Calculated properties

reaction TiCl(OH)(g) + e⁻ → TiCl⁺(g) + OH(g) + 2e⁻ by PBE0-D3(BJ)//ωB97X-D3(BJ) (remark: not checked against measurements) -> thermochemical onset at 0 K 12.17 eV
reaction Ge(NH2)4(g) + e⁻ → Ge(NH2)3⁺(g) + NH2(g) + 2e⁻ by ωB97M-V//ωB97X-D3(BJ) (remark: not checked against measurements) -> thermochemical onset at 0 K 9.79 eV
dissociative ionization of gaseous B(NH2) by electron impact yielding B⁺ + NH2 + 2 e⁻ by r2SCAN-D4//ωB97X-D3(BJ) (remark: not checked against measurements) -> thermochemical onset at 0 K 14.19 eV
the gas-phase dissociative electron attachment e⁻ + HfH2F2 → HfH2F⁻ + F by CCSD(T)//ωB97X-D3(BJ) (remark: not checked against measurements; spin-contaminated) -> thermochemical onset at 0 K 6.53 eV
gas-phase dissociative ionization e⁻ + ZrCpCl3 → ZrCl3⁺ + Cp + 2 e⁻ by PBE0-D3(BJ)//ωB97X-D3(BJ) (remark: not checked against measurements) -> thermochemical onset at 0 K 11.99 eV
the gas-phase ion-pair formation e⁻ + SnH2Cl2 → SnH2Cl⁺ + Cl⁻ + e⁻ by CCSD(T)//ωB97X-D3(BJ) (remark: not checked against measurements) -> thermochemical onset at 0 K 8.22 eV
gas-phase dissociative ionization e⁻ + InMe(NMe2) → InMe⁺ + NMe2 + 2 e⁻ by PBE0-D3(BJ)//ωB97X-D3(BJ) (remark: not checked against measurements) -> thermochemical onset at 0 K 8.31 eV
gas-phase ion-pair formation e⁻ + AlH3(OMe2) → AlH2(OMe2)⁺ + H⁻ + e⁻ by r2SCAN-D4//ωB97X-D3(BJ) (remark: not checked against measurements) -> thermochemical onset at 0 K 8.28 eV
gas-phase dissociative ionization e⁻ + TeMe(SMe) → Te(SMe) + CH3⁺ + 2 e⁻ by ωB97M-V//ωB97X-D3(BJ) (remark: not checked against measurements) -> thermochemical onset at 0 K 11.88 eV
gas-phase ion-pair formation e⁻ + SiF(OEt) → SiF⁻ + OEt⁺ (rearranged) + e⁻ by B2GP-PLYP-D3(BJ)//ωB97X-D3(BJ) (remark: not checked against measurements) -> thermochemical onset at 0 K 10.48 eV
process InBrI(g) + e⁻ → InBr(g) + I⁺(g) + 2e⁻ by CCSD(T)//ωB97X-D3(BJ) (remark: not checked against measurements) -> thermochemical onset at 0 K 11.05 eV
the gas-phase ion-pair formation e⁻ + SiMe3(OEt) → SiMe3⁺ + OEt⁻ + e⁻ by PBE0-D3(BJ)//ωB97X-D3(BJ) (remark: not checked against measurements) -> thermochemical onset at 0 K 9.49 eV